Calculated properties

W2Co3Ni3 (R32) by GGA-PBEsol => elastic stiffness coefficient c33 405.8 GPa, elastic stiffness coefficient c44 106.8 GPa, νH 0.372, polycrystalline P-wave velocity 5.480 km/s, vt (polycrystal) 2.470 km/s, ΘD (elastic) 367.1 K